Simulation summary

Task: estimate the ωB97X-D3(BJ) result for gaseous CH2tBu (name: neopentyl radical).
Answer: maximum Hirshfeld spin population on a single CH3 group 0.06

Task: estimate the ωB97X-D3(BJ) result for gaseous HNsBu2⁺ (doublet, cation of: di-sec-butylamine).
Answer: maximum Hirshfeld spin population on a single CH3 group 0.08, spin population on each CH2 group (Hirshfeld) 0.02, lowest CH group spin population (Hirshfeld) 0.05, maximum Hirshfeld spin population on a single CH group 0.06 and sum of Hirshfeld atomic spin populations over the NH group 0.68

Task: estimate the ωB97X-D3(BJ) result for gaseous EtCOMe⁺ (doublet, cation of: 2-butanone).
Answer: maximum Hirshfeld spin population on a single CH3 group 0.10, sum of Hirshfeld atomic spin populations over the CH2 group 0.13, Hirshfeld spin population on the C atom not bonded to H 0.07 and integrated spin density on the O atom (Hirshfeld partitioning) 0.67